| formula | symmetry | system | theory | remark | theoretical band gap [eV] |
|---|---|---|---|---|---|
| IrPtSi2 | Pmn2_1 | +3% shear strain between [010] and [100] | PBEsol | - | 0.0 |
| titanium monosulphide | P6_3mc | - | r2SCAN | - | 0.0 |
| CuFeOS | P3m1 | - | PBEsol | not the ground state | 0.0 |
| Be2GeLiSi | P4/nmm | - | PBE | - | 0.0 |